Computed values

formula	space group	system	method	remark	result
BH₂OCH(CH₂N(CH₃)₂)(CH₃) on a (111)-oriented Cu surface	-	-	r2SCAN+rVV10//rev-vdW-DF2	the same calculation in rev-vdW-DF2 missed its lab check on binding energies	harmonic free energy of adsorption at 10 Pa (200 °C) 0.20 eV; harmonic free energy of adsorption at 10 Pa (300 °C) 0.47 eV; harmonic free energy of adsorption at 10 Pa (400 °C) 0.73 eV
Hf(NMe2)4 adsorbed on TiN(111), with a full layer of O in the places of the next N, and H on one O in three	-	coverage 0.62 per nm², reacted: HfC8H27N4 (with H3 from the surface, on O)	r2SCAN+rVV10	not checked against measurements; an idealized termination; other products may be lower	reactive adsorption energy from the gas (negative if exothermic) -3.11 eV
amorphous-phase InGaZnO₄	-	Ga atom (bonded to 4 O; 3.92 Å from the defect) at an O vacancy holding one H (charge -1; as H on metal; the missing O was bonded to 1 In and 2 Zn; nearest metals Zn at 1.9 Å, In at 2.2 Å, Zn at 2.4 Å, Ga at 3.0 Å and Zn at 3.5 Å)	DFT (r2SCAN)	not checked against measurements; a learned potential made the glass; metals trap two of the electrons, and in HSE06 such forms are almost never as stable as charge +1; without the cell's charged background, about 0.2 eV higher per unit of positive charge; with the core hole its sign may differ	initial-state Ga 1s binding-energy shift (relative to its element's mean in the defect-free film) 0.14 eV; initial-state Ga 1s binding-energy shift (relative to the same atom without the defect) -0.24 eV
gas-phase dissociative electron attachment e⁻ + BCl2(NHMe) → BCl2⁻ + NHMe	-	-	B2GP-PLYP-D3(BJ)//ωB97X-D3(BJ)	not checked against measurements	thermochemical threshold energy at 0 K 4.34 eV
La2IrIn8	P4/mmm	r2SCAN structure	r2SCAN with spin–orbit coupling + Boltzmann transport with a constant mean free path	the same calculation in r2SCAN missed its lab check; so anisotropic that a polycrystal's value can lie far from the mean	apparent carrier density from the size of the mean Hall coefficient at 295 K 1.70 ×10²² cm⁻³; Hall mobility at 295 K per nm of mean free path 1.94 cm²/(V s)
β-silicon nitride	-	Si-site vacancy, charge 0, spin 1, about Cs symmetry, nucleus: N with 3 Si at 1.73 to 1.74 Å, 2.73 Å from the atom with the most spin, mean of 2 alike	r2SCAN on HSE06 geometries	in a test radical the isotropic part was over 25% off the all-electron value	isotropic ¹⁴N hyperfine coupling a 2.27 MHz; axial ¹⁴N hyperfine coupling b (A∥ = a + 2b) 1.35 MHz
OH/H-terminated AlN(101̄0) (one OH on each surface Al, one H on each surface N)	-	band of the Al-O stretch of OH bonded to Al (one mode per cell), 0.9 nm² cell	rev-vdW-DF2	-	mean length of the stretching bonds 1.752 Å
SiCl₂_ads → SiCl_ads + Cl_ads on silicon-terminated TiSi₂(111) with the C54 structure	-	-	RPBE//rev-vdW-DF2	not checked against measurements	reaction energy (each species adsorbed separately) 0.22 eV
Mg/Sn co-doped rocksalt AlN with 12.5% Mg and 12.5% Sn on the cation sites	-	stress-free, one quasi-random Al36Mg6Sn6N48 cell	HSE06 on r2SCAN+rVV10 geometries	this method missed its lab check	calculated band gap (counting any defect levels) 4.39 eV
amorphous gallium-zinc oxide (2:1 Ga:Zn)	-	Ga atom (neighbours O at 1.81, 1.85, 1.88 and 1.88 Å; nearest metal Ga at 3.01 Å; 4.17 Å from the defect) at an O vacancy (charge +1; the missing O was bonded to 2 Ga and 1 Zn; nearest metals Ga at 1.5 Å, Zn at 2.3 Å, Ga at 2.4 Å, Ga at 3.0 Å and Ga at 3.1 Å)	DFT (r2SCAN)	a learned potential made the glass; this form is never the stable one in HSE06	net s spin on the atom (in its PAW sphere) 0.003 electrons; net p spin on the atom (in its PAW sphere) 0.003 electrons; net d spin on the atom (in its PAW sphere) 0.001 electrons
SiH3SiH adsorbed on Si-terminated hexagonal MoSi2(10-11)	-	-	rev-vdW-DF2	this method missed its lab check; the surface itself rearranges; some starts fell apart, so it may be short-lived	formation energy (against SiH4(g) and H2(g)) -1.24 eV
Ti2AlN	P63/mmc	H trapped at a vacancy of N, H next to 6 Ti, including the vacancy's formation, H taken from H2 gas, removed N referred to the pure element	DFT (r2SCAN)	not checked against measurements	solution energy (without zero-point energy) 4.08 eV; solution energy (with zero-point energy) 4.11 eV